An O atom (neighbours In at 2.08 Å (which has 5 O), In at 2.11 Å (5 O), In at 2.18 Å (6 O); 2.24 Å from the defect) at an O vacancy (charge +2; the missing O was bonded to 3 In; nearest metals In at 2.2 Å, In at 2.3 Å, In at 2.5 Å, In at 3.4 Å and In at 3.4 Å) in amorphous ternary oxide containing indium and gallium in a mole ratio of 2 to 1 (1 eV broadening, energy scale calibrated to ZnO's measured peak) was studied in r2SCAN with half a core hole (remark: such values missed their lab check; a learned potential made the glass), where its photon energy at which the O K-edge absorption cross section first reaches 0.25 Mb equals 530.92 eV, its O K-edge absorption centroid position in the 528–548 eV window equals 538.17 eV, its E_peak (O K-edge XAS, peak 1 of 3) equals 533.3 eV, its position of the 2nd of 3 oxygen K-edge absorption peaks equals 536.9 eV and its energy position of peak 3 of 3 in the O K-edge absorption spectrum equals 540.6 eV. Within r2SCAN with a full core hole, an O atom (of a hydroxyl; neighbours In at 2.24 Å (which has 6 O), In at 2.28 Å (6 O), In at 2.34 Å (6 O); H at 0.996 Å; 1.0 Å from the defect) at interstitial H (charge +1; as a hydroxyl; nearest metals Zn at 2.4 Å, In at 2.5 Å, In at 2.6 Å, In at 2.7 Å and In at 3.0 Å) in amorphous 5:1:6 indium-gallium-zinc oxide (1 eV broadening, energy scale calibrated to ZnO's measured peak) (remark: such values missed their lab check; a learned potential made the glass; the structure isn't a minimum in HSE06) is found to have a photon energy at which the O K-edge absorption cross section first reaches 0.25 Mb of 533.29 eV, an O K-edge absorption centroid position in the 528–548 eV window of 539.25 eV, an E_peak (O K-edge XAS, peak 1 of 2) of 535.0 eV and a position of the 2nd of 2 oxygen K-edge absorption peaks of 539.1 eV. An O atom (of a hydroxyl; neighbours Ga at 1.91 Å (which has 5 O), In at 2.16 Å (6 O); H at 0.979 Å; 0.98 Å from the defect) at interstitial H (charge +1; as a hydroxyl; nearest metals Ga at 2.4 Å, Ga at 2.7 Å, In at 2.7 Å, Zn at 2.8 Å and Ga at 2.9 Å) in amorphous In-Ga-Zn oxide (In:Ga:Zn = 2:3:1) (1 eV broadening, energy scale calibrated to ZnO's measured peak) was studied in r2SCAN with a full core hole (remark: such values missed their lab check; a learned potential made the glass), where its photon energy at which the O K-edge absorption cross section first reaches 0.25 Mb equals 533.81 eV, its O K-edge absorption centroid position in the 528–548 eV window equals 539.54 eV, its E_peak (O K-edge XAS, peak 1 of 3) equals 535.9 eV, its position of the 2nd of 3 oxygen K-edge absorption peaks equals 538.4 eV and its energy position of peak 3 of 3 in the O K-edge absorption spectrum equals 544.6 eV. An O atom (neighbours Ga at 1.86 Å (which has 6 O), Ga at 1.96 Å (6 O), In at 2.10 Å (6 O), Ga at 2.16 Å (5 O)) in amorphous ternary oxide containing indium and gallium in a mole ratio of 1 to 2 (defect-free, quenched sample 1, 1 eV broadening, energy scale calibrated to ZnO's measured peak) was studied in r2SCAN with a full core hole (remark: such values missed their lab check; a learned potential made the glass), where its photon energy at which the O K-edge absorption cross section first reaches 0.25 Mb equals 532.45 eV, its O K-edge absorption centroid position in the 528–548 eV window equals 539.49 eV, its E_peak (O K-edge XAS, peak 1 of 3) equals 534.7 eV, its position of the 2nd of 3 oxygen K-edge absorption peaks equals 540.6 eV and its energy position of peak 3 of 3 in the O K-edge absorption spectrum equals 543.8 eV. An O atom (neighbours Ga at 1.85 Å (which has 4 O), Zn at 1.90 Å (4 O), Ga at 1.93 Å (3 O); 3.07 Å from the defect) at an O vacancy (charge 0; the missing O was bonded to 1 Ga and 2 Zn; nearest metals Zn at 1.6 Å, Ga at 1.6 Å, Zn at 2.1 Å, Zn at 3.3 Å and Ga at 3.3 Å) in amorphous 1:1:2 indium-gallium-zinc oxide (1 eV broadening, energy scale calibrated to ZnO's measured peak) was studied in LAK with a full core hole on r2SCAN geometries (remark: such values missed their lab check; a learned potential made the glass; includes a lasting rearrangement of the glass), where its photon energy at which the O K-edge absorption cross section first reaches 0.25 Mb equals 531.97 eV, its O K-edge absorption centroid position in the 528–548 eV window equals 538.56 eV, its E_peak (O K-edge XAS, peak 1 of 2) equals 536.0 eV and its position of the 2nd of 2 oxygen K-edge absorption peaks equals 539.3 eV. An O atom (neighbours Ga at 1.89 Å (which has 5 O), Zn at 1.97 Å (4 O), In at 2.04 Å (5 O)) in underdense amorphous InGaZnO4 of density 4.75 g/cm³ (defect-free, quenched sample 7, 1 eV broadening, energy scale calibrated to ZnO's measured peak) was studied in LAK with a full core hole on r2SCAN geometries (remark: such values missed their lab check; a learned potential made the glass), where its photon energy at which the O K-edge absorption cross section first reaches 0.25 Mb equals 531.52 eV, its O K-edge absorption centroid position in the 528–548 eV window equals 538.91 eV, its E_peak (O K-edge XAS, peak 1 of 5) equals 533.2 eV, its position of the 2nd of 5 oxygen K-edge absorption peaks equals 534.8 eV, its energy position of peak 3 of 5 in the O K-edge absorption spectrum equals 539.2 eV and its energy position of peak 4 of 5 in the O K-edge X-ray absorption near-edge structure equals 542.4 eV. Within r2SCAN with a full core hole, the mean spectrum of 8 random O atoms in amorphous ternary oxide containing indium and zinc in a mole ratio of 1 to 1 (defect-free, quenched sample 7, 1 eV broadening, energy scale calibrated to ZnO's measured peak) (remark: such values missed their lab check; a learned potential made the glass) is found to have a photon energy at which the O K-edge absorption cross section first reaches 0.25 Mb of 531.45 eV, an O K-edge absorption centroid position in the 528–548 eV window of 538.40 eV, an E_peak (O K-edge XAS, peak 1 of 2) of 533.8 eV and a position of the 2nd of 2 oxygen K-edge absorption peaks of 537.4 eV. An O atom (neighbours Ga at 1.96 Å (which has 5 O), Zn at 2.04 Å (5 O), In at 2.11 Å (6 O), Ga at 2.16 Å (5 O)) in amorphous 1:3:2 indium-gallium-zinc oxide (defect-free, quenched sample 8, 1 eV broadening, energy scale calibrated to ZnO's measured peak) was studied in r2SCAN with a full core hole (remark: such values missed their lab check; a learned potential made the glass), where its photon energy at which the O K-edge absorption cross section first reaches 0.25 Mb equals 531.78 eV, its O K-edge absorption centroid position in the 528–548 eV window equals 539.00 eV, its E_peak (O K-edge XAS, peak 1 of 4) equals 534.1 eV, its position of the 2nd of 4 oxygen K-edge absorption peaks equals 539.8 eV, its energy position of peak 3 of 4 in the O K-edge absorption spectrum equals 543.1 eV and its energy position of peak 4 of 4 in the O K-edge X-ray absorption near-edge structure equals 546.5 eV. Within LAK with a full core hole on r2SCAN geometries, an O atom (neighbours Ga at 1.91 Å (which has 4 O), Ga at 1.93 Å (5 O), Ga at 1.99 Å (5 O)) in amorphous ternary oxide containing gallium and zinc in a mole ratio of 5 to 1 (defect-free, quenched sample 2, 1 eV broadening, energy scale calibrated to ZnO's measured peak) (remark: such values missed their lab check; a learned potential made the glass) is found to have a photon energy at which the O K-edge absorption cross section first reaches 0.25 Mb of 532.19 eV, an O K-edge absorption centroid position in the 528–548 eV window of 539.26 eV, an E_peak (O K-edge XAS, peak 1 of 3) of 533.8 eV, a position of the 2nd of 3 oxygen K-edge absorption peaks of 537.4 eV and an energy position of peak 3 of 3 in the O K-edge absorption spectrum of 541.3 eV. Within LAK with a full core hole on r2SCAN geometries, an O atom (neighbours Zn at 1.99 Å (which has 4 O), Zn at 2.02 Å (4 O), Zn at 2.05 Å (4 O), Zn at 2.20 Å (4 O)) in amorphous ternary oxide containing indium and zinc in a mole ratio of 1 to 5 (defect-free, quenched sample 5, 1 eV broadening, energy scale calibrated to ZnO's measured peak) (remark: such values missed their lab check; a learned potential made the glass) is found to have a photon energy at which the O K-edge absorption cross section first reaches 0.25 Mb of 531.64 eV, an O K-edge absorption centroid position in the 528–548 eV window of 538.06 eV, an E_peak (O K-edge XAS, peak 1 of 3) of 535.1 eV, a position of the 2nd of 3 oxygen K-edge absorption peaks of 537.4 eV and an energy position of peak 3 of 3 in the O K-edge absorption spectrum of 544.0 eV. Within r2SCAN with a full core hole, an O atom (neighbours Zn at 2.10 Å (which has 4 O), In at 2.13 Å (5 O), In at 2.15 Å (6 O), In at 2.21 Å (6 O)) in amorphous ternary oxide containing indium and zinc in a mole ratio of 2 to 1 (defect-free, quenched sample 2, 1 eV broadening, energy scale calibrated to ZnO's measured peak) (remark: such values missed their lab check; a learned potential made the glass) is found to have a photon energy at which the O K-edge absorption cross section first reaches 0.25 Mb of 531.52 eV, an O K-edge absorption centroid position in the 528–548 eV window of 538.31 eV, an E_peak (O K-edge XAS, peak 1 of 3) of 533.4 eV, a position of the 2nd of 3 oxygen K-edge absorption peaks of 538.1 eV and an energy position of peak 3 of 3 in the O K-edge absorption spectrum of 540.5 eV. An O atom (neighbours Zn at 1.99 Å (which has 4 O), In at 2.06 Å (5 O), In at 2.14 Å (6 O)) in amorphous 2:1:2 indium-gallium-zinc oxide (defect-free, quenched sample 4, 1 eV broadening, energy scale calibrated to ZnO's measured peak) was studied in LAK with a full core hole on r2SCAN geometries (remark: such values missed their lab check; a learned potential made the glass), where its photon energy at which the O K-edge absorption cross section first reaches 0.25 Mb equals 531.00 eV, its O K-edge absorption centroid position in the 528–548 eV window equals 538.16 eV, its E_peak (O K-edge XAS, peak 1 of 4) equals 532.3 eV, its position of the 2nd of 4 oxygen K-edge absorption peaks equals 534.7 eV, its energy position of peak 3 of 4 in the O K-edge absorption spectrum equals 538.7 eV and its energy position of peak 4 of 4 in the O K-edge X-ray absorption near-edge structure equals 542.7 eV. Within r2SCAN with a full core hole, an O atom (neighbours Ga at 1.75 Å (which has 4 O), Ga at 1.76 Å (4 O); 1.56 Å from the defect) at an O vacancy (charge +2; the missing O was bonded to 2 Ga; nearest metals Ga at 2.7 Å, Ga at 2.7 Å, Ga at 2.9 Å, Ga at 2.9 Å and Ga at 3.4 Å) in amorphous ternary oxide containing indium and gallium in a mole ratio of 1 to 5 (1 eV broadening, energy scale calibrated to ZnO's measured peak) (remark: such values missed their lab check; a learned potential made the glass; includes a lasting rearrangement of the glass) is found to have a photon energy at which the O K-edge absorption cross section first reaches 0.25 Mb of 531.44 eV, an O K-edge absorption centroid position in the 528–548 eV window of 538.71 eV, an E_peak (O K-edge XAS, peak 1 of 4) of 533.5 eV, a position of the 2nd of 4 oxygen K-edge absorption peaks of 536.8 eV, an energy position of peak 3 of 4 in the O K-edge absorption spectrum of 544.6 eV and an energy position of peak 4 of 4 in the O K-edge X-ray absorption near-edge structure of 547.4 eV. Within r2SCAN with a full core hole, an O atom (neighbours Ga at 1.91 Å (which has 4 O), Ga at 1.92 Å (4 O), In at 2.28 Å (5 O), In at 2.38 Å (6 O)) in amorphous 1:2:1 indium-gallium-zinc oxide (defect-free, quenched sample 5, 1 eV broadening, energy scale calibrated to ZnO's measured peak) (remark: such values missed their lab check; a learned potential made the glass) is found to have a photon energy at which the O K-edge absorption cross section first reaches 0.25 Mb of 532.47 eV, an O K-edge absorption centroid position in the 528–548 eV window of 538.54 eV, an E_peak (O K-edge XAS, peak 1 of 3) of 533.9 eV, a position of the 2nd of 3 oxygen K-edge absorption peaks of 538.7 eV and an energy position of peak 3 of 3 in the O K-edge absorption spectrum of 546.0 eV. Within LAK with a full core hole on r2SCAN geometries, an O atom (neighbours Zn at 1.96 Å (which has 4 O), In at 2.15 Å (5 O), In at 2.15 Å (4 O), Zn at 2.21 Å (5 O); 2.2 Å from the defect) at an O vacancy (charge +2; the missing O was bonded to 1 In and 3 Zn; nearest metals Zn at 2.0 Å, Zn at 2.1 Å, Zn at 2.5 Å, In at 2.8 Å and In at 2.9 Å) in amorphous ternary oxide containing indium and zinc in a mole ratio of 1 to 2 (1 eV broadening, energy scale calibrated to ZnO's measured peak) (remark: such values missed their lab check; a learned potential made the glass; includes a lasting rearrangement of the glass) is found to have a photon energy at which the O K-edge absorption cross section first reaches 0.25 Mb of 531.34 eV, an O K-edge absorption centroid position in the 528–548 eV window of 538.33 eV, an E_peak (O K-edge XAS, peak 1 of 4) of 532.8 eV, a position of the 2nd of 4 oxygen K-edge absorption peaks of 534.8 eV, an energy position of peak 3 of 4 in the O K-edge absorption spectrum of 537.0 eV and an energy position of peak 4 of 4 in the O K-edge X-ray absorption near-edge structure of 545.3 eV. Within r2SCAN with half a core hole, an O atom (neighbours Ga at 1.83 Å (which has 4 O), Zn at 1.94 Å (4 O), Zn at 2.01 Å (5 O); 1.5 Å from the defect) at an O vacancy (charge +2; the missing O was bonded to 4 Zn; nearest metals Zn at 1.8 Å, Zn at 2.1 Å, Zn at 2.4 Å, Zn at 2.5 Å and Ga at 3.0 Å) in amorphous Ga-Zn oxide (Ga:Zn = 1:1) (1 eV broadening, energy scale calibrated to ZnO's measured peak) (remark: such values missed their lab check; a learned potential made the glass) is found to have a photon energy at which the O K-edge absorption cross section first reaches 0.25 Mb of 531.69 eV, an O K-edge absorption centroid position in the 528–548 eV window of 538.98 eV, an E_peak (O K-edge XAS, peak 1 of 4) of 534.9 eV, a position of the 2nd of 4 oxygen K-edge absorption peaks of 537.1 eV, an energy position of peak 3 of 4 in the O K-edge absorption spectrum of 542.6 eV and an energy position of peak 4 of 4 in the O K-edge X-ray absorption near-edge structure of 545.5 eV. An O atom (neighbours Ga at 1.82 Å (which has 4 O), Ga at 1.91 Å (4 O), Ga at 1.92 Å (4 O); 1.72 Å from the defect) at an O vacancy (charge +2; the missing O was bonded to 2 Ga and 1 Zn; nearest metals Ga at 1.8 Å, Zn at 2.3 Å, Ga at 2.4 Å, Ga at 3.1 Å and Ga at 3.1 Å) in amorphous ternary oxide containing gallium and zinc in a mole ratio of 2 to 1 (1 eV broadening, energy scale calibrated to ZnO's measured peak) was studied in r2SCAN with half a core hole (remark: such values missed their lab check; a learned potential made the glass), where its photon energy at which the O K-edge absorption cross section first reaches 0.25 Mb equals 533.06 eV, its O K-edge absorption centroid position in the 528–548 eV window equals 539.15 eV and its E_peak of the O K-edge absorption (single peak) equals 534.7 eV. An O atom (of a hydroxyl; neighbours Ga at 1.87 Å (which has 5 O), Zn at 2.05 Å (4 O); H at 1.022 Å; 1.02 Å from the defect) at interstitial H (charge +1; as a hydroxyl; nearest metals Ga at 2.4 Å, Ga at 2.5 Å, Zn at 2.6 Å, Zn at 2.7 Å and Ga at 2.9 Å) in amorphous 1:3:6 indium-gallium-zinc oxide (1 eV broadening, energy scale calibrated to ZnO's measured peak) was studied in r2SCAN with half a core hole (remark: such values missed their lab check; a learned potential made the glass), where its photon energy at which the O K-edge absorption cross section first reaches 0.25 Mb equals 533.27 eV, its O K-edge absorption centroid position in the 528–548 eV window equals 540.51 eV, its E_peak (O K-edge XAS, peak 1 of 3) equals 534.9 eV, its position of the 2nd of 3 oxygen K-edge absorption peaks equals 536.8 eV and its energy position of peak 3 of 3 in the O K-edge absorption spectrum equals 541.8 eV. Within r2SCAN with half a core hole, an O atom (neighbours In at 2.11 Å (which has 5 O), In at 2.20 Å (5 O), In at 2.21 Å (5 O), In at 2.30 Å (4 O); 2.7 Å from the defect) at an O vacancy (charge 0; the missing O was bonded to 4 In; nearest metals In at 1.5 Å, In at 1.9 Å, In at 2.4 Å, In at 2.6 Å and In at 3.7 Å) in amorphous 10:1:1 indium-gallium-zinc oxide (1 eV broadening, energy scale calibrated to ZnO's measured peak) (remark: such values missed their lab check; a learned potential made the glass; includes a lasting rearrangement of the glass) is found to have a photon energy at which the O K-edge absorption cross section first reaches 0.25 Mb of 531.13 eV, an O K-edge absorption centroid position in the 528–548 eV window of 538.10 eV, an E_peak (O K-edge XAS, peak 1 of 4) of 533.7 eV, a position of the 2nd of 4 oxygen K-edge absorption peaks of 536.4 eV, an energy position of peak 3 of 4 in the O K-edge absorption spectrum of 538.9 eV and an energy position of peak 4 of 4 in the O K-edge X-ray absorption near-edge structure of 543.5 eV. An O atom (of a hydroxyl; neighbours Ga at 1.88 Å (which has 4 O), Ga at 1.92 Å (5 O); H at 0.981 Å; 0.98 Å from the defect) at interstitial H (charge +1; as a hydroxyl; nearest metals Ga at 2.4 Å, Ga at 2.6 Å, Ga at 2.8 Å, In at 3.1 Å and Zn at 3.1 Å) in amorphous 2:1:1 indium-gallium-zinc oxide (1 eV broadening, energy scale calibrated to ZnO's measured peak) was studied in LAK with a full core hole on r2SCAN geometries (remark: such values missed their lab check; a learned potential made the glass), where its photon energy at which the O K-edge absorption cross section first reaches 0.25 Mb equals 534.51 eV, its O K-edge absorption centroid position in the 528–548 eV window equals 539.81 eV, its E_peak (O K-edge XAS, peak 1 of 2) equals 536.9 eV and its position of the 2nd of 2 oxygen K-edge absorption peaks equals 541.5 eV. Within r2SCAN with a full core hole, an O atom (neighbours In at 2.00 Å (which has 5 O), In at 2.08 Å (6 O), In at 2.11 Å (5 O)) in glassy In2O3 (defect-free, quenched sample 7, 1 eV broadening, energy scale calibrated to ZnO's measured peak) (remark: such values missed their lab check; a learned potential made the glass) is found to have a photon energy at which the O K-edge absorption cross section first reaches 0.25 Mb of 531.40 eV, an O K-edge absorption centroid position in the 528–548 eV window of 538.46 eV, an E_peak (O K-edge XAS, peak 1 of 3) of 532.8 eV, a position of the 2nd of 3 oxygen K-edge absorption peaks of 536.5 eV and an energy position of peak 3 of 3 in the O K-edge absorption spectrum of 541.3 eV. An O atom (neighbours Ga at 1.83 Å (which has 4 O), In at 2.06 Å (5 O), In at 2.11 Å (5 O); 2.66 Å from the defect) at an O vacancy (charge +2; the missing O was bonded to 2 In and 1 Ga; nearest metals In at 2.3 Å, Ga at 2.6 Å, In at 2.8 Å, Zn at 3.0 Å and In at 3.8 Å) in amorphous 4:1:1 indium-gallium-zinc oxide (1 eV broadening, energy scale calibrated to ZnO's measured peak) was studied in r2SCAN with a full core hole (remark: such values missed their lab check; a learned potential made the glass), where its photon energy at which the O K-edge absorption cross section first reaches 0.25 Mb equals 531.76 eV, its O K-edge absorption centroid position in the 528–548 eV window equals 538.38 eV, its E_peak (O K-edge XAS, peak 1 of 3) equals 533.4 eV, its position of the 2nd of 3 oxygen K-edge absorption peaks equals 537.2 eV and its energy position of peak 3 of 3 in the O K-edge absorption spectrum equals 539.1 eV. An O atom (neighbours Ga at 1.87 Å (which has 4 O), Ga at 1.92 Å (4 O), Ga at 2.12 Å (5 O); 3.95 Å from the defect) at an O vacancy (charge +2; the missing O was bonded to 1 In and 2 Ga; nearest metals Ga at 2.4 Å, In at 2.5 Å, Ga at 2.9 Å, Ga at 2.9 Å and Ga at 3.3 Å) in amorphous 1:4:1 indium-gallium-zinc oxide (1 eV broadening, energy scale calibrated to ZnO's measured peak) was studied in r2SCAN with a full core hole (remark: such values missed their lab check; a learned potential made the glass), where its photon energy at which the O K-edge absorption cross section first reaches 0.25 Mb equals 531.79 eV, its O K-edge absorption centroid position in the 528–548 eV window equals 538.59 eV, its E_peak (O K-edge XAS, peak 1 of 3) equals 534.9 eV, its position of the 2nd of 3 oxygen K-edge absorption peaks equals 538.2 eV and its energy position of peak 3 of 3 in the O K-edge absorption spectrum equals 541.1 eV. Within LAK with a full core hole on r2SCAN geometries, an O atom (neighbours Ga at 1.84 Å (which has 4 O), In at 2.12 Å (5 O), In at 2.21 Å (6 O); 2.47 Å from the defect) at an O vacancy (charge 0; the missing O was bonded to 2 In and 2 Ga; nearest metals Ga at 1.7 Å, Ga at 1.8 Å, In at 2.0 Å, In at 2.4 Å and In at 3.5 Å) in amorphous 3:2:1 indium-gallium-zinc oxide (1 eV broadening, energy scale calibrated to ZnO's measured peak) (remark: such values missed their lab check; a learned potential made the glass; includes a lasting rearrangement of the glass) is found to have a photon energy at which the O K-edge absorption cross section first reaches 0.25 Mb of 531.69 eV, an O K-edge absorption centroid position in the 528–548 eV window of 538.29 eV, an E_peak (O K-edge XAS, peak 1 of 2) of 534.1 eV and a position of the 2nd of 2 oxygen K-edge absorption peaks of 537.9 eV. Within r2SCAN with half a core hole, an O atom (neighbours Ga at 1.83 Å (which has 4 O), Zn at 1.94 Å (4 O), Zn at 1.98 Å (5 O)) in amorphous ternary oxide containing gallium and zinc in a mole ratio of 1 to 5 (defect-free, quenched sample 5, 1 eV broadening, energy scale calibrated to ZnO's measured peak) (remark: such values missed their lab check; a learned potential made the glass) is found to have a photon energy at which the O K-edge absorption cross section first reaches 0.25 Mb of 532.16 eV, an O K-edge absorption centroid position in the 528–548 eV window of 538.84 eV, an E_peak (O K-edge XAS, peak 1 of 4) of 536.9 eV, a position of the 2nd of 4 oxygen K-edge absorption peaks of 540.8 eV, an energy position of peak 3 of 4 in the O K-edge absorption spectrum of 543.7 eV and an energy position of peak 4 of 4 in the O K-edge X-ray absorption near-edge structure of 546.2 eV. Within r2SCAN with half a core hole, an O atom (neighbours Ga at 1.85 Å (which has 4 O), In at 2.22 Å (5 O), In at 2.34 Å (6 O)) in amorphous 2:1:3 indium-gallium-zinc oxide (defect-free, quenched sample 1, 1 eV broadening, energy scale calibrated to ZnO's measured peak) (remark: such values missed their lab check; a learned potential made the glass) is found to have a photon energy at which the O K-edge absorption cross section first reaches 0.25 Mb of 531.08 eV, an O K-edge absorption centroid position in the 528–548 eV window of 538.38 eV, an E_peak (O K-edge XAS, peak 1 of 3) of 533.1 eV, a position of the 2nd of 3 oxygen K-edge absorption peaks of 536.9 eV and an energy position of peak 3 of 3 in the O K-edge absorption spectrum of 538.7 eV. Within LAK with a full core hole on r2SCAN geometries, an O atom (neighbours In at 2.05 Å (which has 6 O), In at 2.05 Å (6 O), In at 2.11 Å (6 O)) in amorphous 3:1:1 indium-gallium-zinc oxide (defect-free, quenched sample 7, 1 eV broadening, energy scale calibrated to ZnO's measured peak) (remark: such values missed their lab check; a learned potential made the glass) is found to have a photon energy at which the O K-edge absorption cross section first reaches 0.25 Mb of 531.27 eV, an O K-edge absorption centroid position in the 528–548 eV window of 538.39 eV, an E_peak (O K-edge XAS, peak 1 of 2) of 532.8 eV and a position of the 2nd of 2 oxygen K-edge absorption peaks of 538.2 eV. An O atom (neighbours Zn at 1.98 Å (which has 4 O), Zn at 2.04 Å (4 O), In at 2.18 Å (5 O), In at 2.26 Å (5 O); 2.41 Å from the defect) at an O vacancy (charge +2; the missing O was bonded to 2 In and 1 Zn; nearest metals Zn at 2.2 Å, In at 2.6 Å, In at 2.6 Å, Zn at 2.9 Å and In at 3.1 Å) in amorphous 3:1:2 indium-gallium-zinc oxide (1 eV broadening, energy scale calibrated to ZnO's measured peak) was studied in r2SCAN with half a core hole (remark: such values missed their lab check; a learned potential made the glass), where its photon energy at which the O K-edge absorption cross section first reaches 0.25 Mb equals 531.72 eV, its O K-edge absorption centroid position in the 528–548 eV window equals 538.31 eV and its E_peak of the O K-edge absorption (single peak) equals 535.3 eV. Within LAK with a full core hole on r2SCAN geometries, an O atom (neighbours Zn at 2.04 Å (which has 4 O), Zn at 2.12 Å (5 O), In at 2.14 Å (6 O), In at 2.17 Å (5 O)) in amorphous In-Zn oxide (In:Zn = 1:3) (defect-free, quenched sample 5, 1 eV broadening, energy scale calibrated to ZnO's measured peak) (remark: such values missed their lab check; a learned potential made the glass) is found to have a photon energy at which the O K-edge absorption cross section first reaches 0.25 Mb of 531.58 eV, an O K-edge absorption centroid position in the 528–548 eV window of 538.09 eV, an E_peak (O K-edge XAS, peak 1 of 2) of 533.4 eV and a position of the 2nd of 2 oxygen K-edge absorption peaks of 538.3 eV. The O atom (of those within 4 Å) whose 1s level changes most at an O vacancy (charge +2) in amorphous In-Zn oxide (In:Zn = 5:1) was studied in r2SCAN with a full core hole (remark: such values missed their lab check; a learned potential made the glass; some sites aren't minima in HSE06; some sites include a lasting rearrangement of the glass), where its onset energy E_onset of the O K absorption edge at 0.25 Mb (average of 34 site values, 1 eV broadening, calibrated against the measured ZnO peak) equals 531.22 eV, its lowest O K-edge XAS onset energy among 34 sites (at a cross section of 0.25 Mb, broadened by 1 eV, aligned to the experimental ZnO peak) equals 530.05 eV, its maximum O K-edge absorption onset over 34 sites (cross-section threshold 0.25 Mb, 1 eV broadening, calibrated to the measured ZnO peak) equals 531.79 eV, its site-to-site variation in the oxygen K-edge onset (1σ, 34 sites) equals 0.35 eV, its mean O K-edge leading-edge position at 0.25 Mb for the 4 sites with 2 In and 1 Zn in the first coordination shell (1 eV broadening, calibrated to the experimental ZnO peak position) equals 531.25 eV and its arithmetic mean of the oxygen K-edge onsets of the 7 sites whose bonding environment is 3 In (defined at 0.25 Mb, 1 eV spectral broadening, energy axis calibrated with the measured ZnO peak) equals 530.80 eV. An O atom (neighbours Zn at 1.93 Å (which has 4 O), In at 2.15 Å (6 O), In at 2.17 Å (5 O), In at 2.22 Å (5 O)) in amorphous 5:1:3 indium-gallium-zinc oxide (defect-free, quenched sample 2, 1 eV broadening, energy scale calibrated to ZnO's measured peak) was studied in r2SCAN with half a core hole (remark: such values missed their lab check; a learned potential made the glass), where its photon energy at which the O K-edge absorption cross section first reaches 0.25 Mb equals 531.46 eV, its O K-edge absorption centroid position in the 528–548 eV window equals 538.57 eV, its E_peak (O K-edge XAS, peak 1 of 3) equals 534.7 eV, its position of the 2nd of 3 oxygen K-edge absorption peaks equals 537.6 eV and its energy position of peak 3 of 3 in the O K-edge absorption spectrum equals 539.8 eV. Within r2SCAN with a full core hole, an O atom (neighbours Ga at 1.86 Å (which has 4 O), Ga at 1.88 Å (5 O), Ga at 1.95 Å (5 O)) in glassy Ga2O3 (defect-free, quenched sample 6, 1 eV broadening, energy scale calibrated to ZnO's measured peak) (remark: such values missed their lab check; a learned potential made the glass) is found to have a photon energy at which the O K-edge absorption cross section first reaches 0.25 Mb of 532.96 eV, an O K-edge absorption centroid position in the 528–548 eV window of 538.77 eV, an E_peak (O K-edge XAS, peak 1 of 3) of 534.8 eV, a position of the 2nd of 3 oxygen K-edge absorption peaks of 537.2 eV and an energy position of peak 3 of 3 in the O K-edge absorption spectrum of 542.4 eV.